DFT results

IrAg₇ in Fm3̄m, (001) in-plane biaxial strain of +1.5%; DFT (r2SCAN); minimum optical phonon frequency ω_min at the Γ point (imaginary modes negative): 67.02 cm-1
β-SeO2 in Pmc21, -0.8% biaxial strain in the (001) plane; HSE06+D3(BJ) (remark: without LO-TO splitting); top zone-centre optical mode: 962 cm-1
MgHgZn₂Te₃Se in Cm; hybrid DFT (HSE06); orientationally averaged effective hole mass (harmonic average): 0.282 m_e; arithmetic mean of the Voigt and Reuss shear moduli: 19.11 GPa; Hill-averaged Young's modulus: 50.25 GPa; maximum phonon frequency at Γ (simulation cell): 282.9 cm-1; formation energy referenced to the I4̄2m phases of MgHgZn₂Se₄ and MgHgZn₂Te₄: 8.701 meV atom⁻¹; Voigt-Reuss-Hill Poisson ratio ν_VRH: 0.315
two-layer pseudowollastonite (monocalcium silicate); revPBE0; calculated Eg^dir: 7.497 eV
MoMnFeAl in P4mm; hybrid DFT (HSE06); C13: 121.6 GPa; C33: 421.7 GPa; C44: 149.3 GPa; Voigt-Reuss-Hill Poisson ratio ν_VRH: 0.226; longitudinal wave speed cL in a polycrystal: 7.522 km s⁻¹; transverse wave speed cT in a polycrystalline solid: 4.475 km s⁻¹
ZnIn2GeO6 in R-3; DFT (PBEsol); bulk modulus B: 146 GPa
Zr₄AsP₃Te₂Se₂ in P1; MACE-MPA-0 (machine-learned potential); bulk modulus B: 78 GPa
Cu2SnCl6 in R-3; DFT-LDA (remark: doubtful); orientationally averaged effective hole mass (harmonic average): 3.473 m_e
Hf₃N in P6₃22; PET-OMat-S (machine-learned potential); arithmetic mean of the Voigt and Reuss shear moduli: 74.01 GPa; Hill-averaged Young's modulus: 188.7 GPa; C11: 226.9 GPa; C12: 102.5 GPa; C13: 84.71 GPa; C33: 259.8 GPa
GaMoO4F in P4/nmm, at 4 GPa; GW (G0W0@HSE06); calculated Eg^dir: 6.128 eV
Sn₃InN in Pm3̄m; DFT (r2SCAN); E_f: 0.53 eV per atom
BaGaAlSe₄ in P4/nbm, (001) in-plane biaxial strain of -1.5%; rVV10; volume per atom: 28.9 Å^3/atom